Calculated properties

## Pd<sub>3</sub>Ag<sub>2</sub>AuO<sub>6</sub> in P2/m
HSE results
mean atomic volume: 14 Å3/atom

## Zr<sub>3</sub>GeO<sub>8</sub> in I-42m, -2% biaxial strain in the (110) plane
r²SCAN results
lowest optical phonon frequency at Γ (imaginary shown as negative): 128.0 cm-1
mean clamped-ion dielectric constant: 4.789
mean long-wavelength refractive index: 2.188

## ErFe2Si2 in I4/mmm, (001) biaxial strain, ε = -1%
MS-B86bl results
spin polarization ratio near the Fermi energy: -73.40 %
largest local magnetic moment (spin contribution): 2.794 μB

## hexagonal ZrO in P-62m, -0.8% uniaxial strain along [1-100]
r²SCAN results
density of states within about 0.2 eV of the Fermi energy: 0.027 states/eV per atom
strain energy per atom: 0.769 meV atom⁻¹
uniaxial stress (+ tensile, − compressive): -2.404 GPa